Q: What does ωB97M-V//ωB97X-D3(BJ) give for the gas-phase ion-pair formation e⁻ + AsCl2(NHtBu) → AsCl(NHtBu)⁺ + Cl⁻ + e⁻ (remark: not checked against measurements)?
A: The 0 K thermochemical limit for the reaction is 6.50 eV.

Q: What does HSE06 give for Ge on Si's site in α-quartz SiO2 (space group P3221) (charge -1, spin 1/2, about C1 symmetry, nucleus: O with 1 Si at 1.59 Å and 1 Ge at 1.80 Å, 1.8 Å from the atom with the most spin) (remark: a lower, rearranged state exists)?
A: The isotropic ¹⁷O HFCC is -42.2 MHz, the ¹⁷O axial hyperfine parameter b with A∥ = a + 2b is -4.69 MHz, the ¹⁷O NQCC is -5.79 MHz, the η_Q is 0.28, the Voronoi atomic spin population ρ is 0.029 electrons and the s contribution to the site's PAW-sphere spin magnetisation is 0.005 electrons.

Q: What does r²SCAN give for interstitial H (charge 0; as H on metal; nearest metals Zn at 2.0 Å, In at 2.2 Å, Zn at 2.6 Å, In at 2.8 Å and In at 3.1 Å) in amorphous 4:1:1 indium-gallium-zinc oxide (remark: not checked against measurements; a learned potential made the glass; the structure isn't a minimum in HSE06; this form is never the stable one in HSE06)?
A: The standard deviation of the full EPR spectrum due to In, Ga and H hyperfine splittings is 37.6 mT, the rms width of the whole ESR spectrum from In, Ga and H hyperfine coupling with the dominant nucleus omitted is 20.5 mT and the fractional spin participation ratio in a supercell of approximately 170 atoms is 0.029.

Q: What does RPBE//rev-vdW-DF2 give for VBr2 (space group C2/m) (remark: not checked against measurements; open d shells are described poorly without a U)?
A: The ΔH_f(298 K) from V(s) and Br2(g, 1 bar), harmonic approximation is -0.851 eV per atom.

Q: What does LDA give for O-deficient t-ZrO2 (P42/nmc) with 1.56% of O sites vacant and uncompensated (in its most stable orientation for a coherent match to the (001) plane of the polar polymorph under +2% biaxial strain, Zr32O63 supercell) (remark: not checked against measurements; the tetragonal cell is distorted, and is tetragonal only on average)?
A: The direction-averaged optical permittivity is 5.43.

Q: What does r2SCAN+rVV10 give for the Al(111)/wz-Al0.67Sc0.33N(0001)/Al(111) heterostructure under short-circuit conditions (8 cation planes thick, ordered alloy with zigzag chains of the rarer cation, fcc Al strained to fit the film, abrupt single-domain model, with 1 N removed and 1 O added for each outermost cation at its top interface, polarized toward the top interface, at the interface that the polarization points toward) (remark: not checked against measurements; an electrode reconstructed)?
A: The contact density N/A for Al(film)–Al(electrode) pairs is 14.5 per nm², the minimum Al–Al contact distance across the film/electrode interface is 2.52 angstrom, the mean Al–Al contact length across the film/electrode interface is 2.73 angstrom, the areal density of contacts between scandium in the film and aluminum in the electrode is 10.9 per nm², the min. contact length (film Sc to electrode Al) is 2.83 angstrom and the average Sc–Al contact length (Sc in the film, Al in the electrode) is 2.85 angstrom.

Q: What does r²SCAN give for the As_O defect in β-Ga2O3 (space group C2/m) (O site in a shell of 3 Ga, mean radius 1.91 Å, charge states +2 and +1 with net moments of 1 μB and 0 μB respectively, the +1 state being metastable) (remark: one charge is never the lowest (negative U); such values missed their lab check)?
A: The E_rel (q = +2, from the q = +1 geometry) is 0.98 eV, the S (q = +2, from the q = +1 geometry) is 29, the effective phonon energy ħΩ in charge state +2, along the +2/+1 configuration coordinate is 27 meV, the E_rel (q = +1, from the q = +2 geometry) is 1.03 eV, the S (q = +1, from the q = +2 geometry) is 29 and the effective phonon energy ħΩ in charge state +1, along the +2/+1 configuration coordinate is 29 meV.

Task: estimate the LAK on r2SCAN geometries result for 3C-SiC (F-43m) with B on 6.25% of the Si sites (3.0×10²¹ cm⁻³) (periodic array of neutral dopants, at the undoped r2SCAN lattice, no spin-orbit coupling) (remark: the same calculation in HSE06 missed its lab check).
Answer: calculated E_g(doped) − E_g(undoped), taken between host-like band edges -0.004 eV

Q: What does scalar-relativistic PBE0 give for an isolated pair of neutral Co and Sn atoms (lowest electronic state found, classical scattering by the repulsive part of the potential, by centre-of-mass energy) (remark: not checked against measurements)?
A: The transport cross section at 100 eV is 4.38 Å², the transport cross section at 300 eV is 2.75 Å², the transport cross section at 1000 eV is 1.47 Å² and the transport cross section at 3000 eV is 0.788 Å².

Task: estimate the r2SCAN on r2SCAN+rVV10 geometries result for an O atom (in C2H7HfNO; bonded to H and Hf) of the adsorbed product of the step (O)2Hf(NMe2)2* + H2O → (O)2Hf(NMe2)(OH)* + HNMe2 (earlier: Hf(NMe2)4 binds at O-H and loses NMe2 as HNMe2, then the grafted group loses NMe2 as HNMe2 to another O-H) on hydroxylated monoclinic HfO2(-111), with 2.3 terminal OH and 2.3 bridging OH per nm² (coverage 0.76 per nm²) (remark: the product may have lower forms).
Answer: ground-state Bader charge of O -1.30 e, final-state partial charge on O from Bader analysis, including the charge of the core hole -0.74 e and change in adsorbate Bader electron population from the ground state to the core-hole state (overestimates electron transfer) 0.25

Task: estimate the r²SCAN result for the (B_Ga + Zn_Ga) complex in GaN (charge -1, C1 symmetry, local vibrational mode: the 8th highest of 8, in a phonon gap) (remark: its lab check passed, but had no case like this).
Answer: ω_harm 431 cm-1, harmonic local-mode frequency with boron-10 substituted for the defect's boron-11 atom 435 cm-1 and mode wavenumber in the harmonic approximation (one N 1.60 Å from the defect's B labelled as ¹⁵N rather than ¹⁴N) 425 cm-1

Q: What does ωB97X-D3(BJ) give for gaseous ZrF(NH2)⁺ (doublet, cation of: amidofluorozirconium)?
A: The charge on the Zr atom from Hirshfeld population analysis (HPA) is 1.20 e, the charge on the F atom from Hirshfeld population analysis (HPA) is -0.20 e, the Hirshfeld partial charge on the amido ligand is 0.00 e, the Hirshfeld atomic spin population of zirconium is 0.99, the Hirshfeld atomic spin population of fluorine is 0.01 and the Hirshfeld spin population of the amido group is 0.01.

Q: What does HSE06 give for the Zn_C defect in 4H-SiC (4H structure, hexagonal C lattice site, charge-neutral, spin moment 2 μ_B) (remark: its small supercell probably lowers the symmetry; from a small supercell, whose images affect the defect strongly)?
A: The nearest-neighbor Zn–Si distance is 2.12 angstrom, the Zn–Si stretching force constant for the nearest Si atom is 15.8 eV/Å², the 2nd to 4th shortest Zn–Si interatomic distance is 2.17 angstrom and the bond-stretching force constant between zinc and each of its 2nd to 4th closest silicon atoms is 11.7 eV/Å².

Task: estimate the PBE0-D3(BJ)//ωB97X-D3(BJ) result for the gas-phase EI fragmentation GaCl(NH2) + e⁻ → [Ga(NH2)]⁺ + Cl + 2e⁻ (remark: not checked against measurements).
Answer: 0 K thermochemical limit for the reaction 10.96 eV

Q: What does LAK on r2SCAN geometries give for an O atom (bonded to 3 In; 3.46 Å from the defect) at an O vacancy (charge +2; the missing O was bonded to 3 In; nearest metals In at 2.3 Å, In at 2.4 Å, In at 2.5 Å, In at 2.8 Å and Ga at 3.7 Å) in amorphous ternary oxide containing indium and gallium in a mole ratio of 3 to 1 (remark: such values missed their lab check; a learned potential made the glass)?
A: The C_Q(¹⁷O) is 4.44 MHz.

Q: What does LAK with a full core hole on r2SCAN geometries give for an O atom (neighbours Ga at 1.91 Å (which has 4 O), Zn at 1.98 Å (4 O), Zn at 2.06 Å (4 O), In at 2.27 Å (5 O); 2.33 Å from the defect) at an O vacancy (charge +2; the missing O was bonded to 1 Ga and 2 Zn; nearest metals Zn at 2.2 Å, Ga at 2.3 Å, Zn at 2.5 Å, Zn at 3.1 Å and Ga at 3.7 Å) in low-density non-crystalline InGaZnO4 (mass density 5.53 g/cm³) (1 eV line broadening, absolute energy scale set by the measured peak of ZnO) (remark: such values missed their lab check; a learned potential made the glass)?
A: The O K-edge absorption threshold (taken at a cross-section of 0.25 Mb) is 532.53 eV, the normalized first moment of the O K-edge XAS spectrum over 528–548 eV is 538.19 eV, the O K-edge XAS peak position (1st of 2 peaks) is 534.4 eV and the E_peak (O K-edge XAS, 2nd of 2 peaks) is 543.6 eV.

Task: estimate the r2SCAN+rVV10 result for a single layer of MoS2 in which 0.7 sulfur atoms per nm² have each been exchanged for 2 O (periodic surface cell, 1.40 nm² in area) (remark: from a provisional projection).
Answer: mean ICOHP of the intact S–Mo back bonds before modification, for surface S bonded to 1 O of the added atoms -3.46 eV and back-bond strength as mean ICOHP after modification, intact S–Mo bonds of surface S bonded to 1 added O -3.52 eV

Task: estimate the r2SCAN+rVV10 result for tricarbonyl(trimethylenemethane)ruthenium adsorbed on a full inhibitor layer of pyrrole (bound by pyrrole → C4H4N* + ½ H2; 3.9 per nm²) on clean (100)-oriented TiN surface (1.78 nm² of surface per supercell).
Answer: minimum interatomic distance between O of the adsorbed molecule and Ti of the substrate surface 2.26 angstrom, vertical distance of the precursor's Ru above the undisturbed layer's highest heavy atom 0.9 angstrom and net QTAIM (Bader) charge of the adsorbed species -0.05 e

Q: What does RPBE ΔSCF on r2SCAN+rVV10 geometries give for a C atom (bonded to 2 O and C) of intact adsorbed acetic acid on pristine ruthenium (0001) substrate (at a coverage of 0.99/nm²) (remark: not checked against measurements)?
A: The C 1s XPS chemical shift vs. C bonded to 2 O and C in AcOH vapor with the adsorbate-free substrate's work function added is -2.72 eV.

Task: estimate the rev-vdW-DF2 result for CH2C/RhAl(110) with mixed Al/Rh termination.
Answer: closest C(ads)–Al(surf) contact 1.96 angstrom, closest C(ads)–Rh(surf) contact 2.08 angstrom, C–C bond distance in the adsorbate 1.39 angstrom and C-H bond length of the adsorbed species 1.10 angstrom

Task: estimate the CCSD(T)//ωB97X-D3(BJ) result for the polar dissociation of an isolated B(O)H molecule to BO⁻ and H⁺ by electron impact (remark: not checked against measurements).
Answer: 0 K thermochemical limit for the reaction 15.82 eV

Q: What does RPBE//rev-vdW-DF2 give for NH2* → NH* + H* on the N-terminated ε-TaN(10-11) surface?
A: The activation barrier relative to the adsorbed reactant is 1.10 eV.

Q: What does HSE06 give for Ag adsorbed on a freestanding phosphorene monolayer (remark: such sites, shapes and spins missed their lab check)?
A: The total magnetic moment (spin only) in charge state +1 is 0.0 Bohr magnetons, the distance from Ag to the nearest P atom, charge state q = +1 is 2.44 angstrom, the elevation of the silver atom above the sheet's outer plane of atoms with charge +1 is 1.42 angstrom, the q_Bader(Ag), charge state +1 is 0.38 e, the total magnetic moment (spin only) in charge state 0 is 1 Bohr magnetons and the distance from Ag to the nearest P atom, charge state q = 0 is 2.48 angstrom.

Task: estimate the PW6B95-D3(BJ)//ωB97X-D3(BJ) result for the gas-phase ligand exchange Si(CH3)3(N(CH3)2) + Zn(C2H5)2 → Si(CH2CH3)(CH3)3 + Zn(N(CH3)2)(C2H5) (remark: not checked against measurements).
Answer: enthalpic barrier at 298 K from infinitely separated reactants along the singlet reaction path 115.3 kJ/mol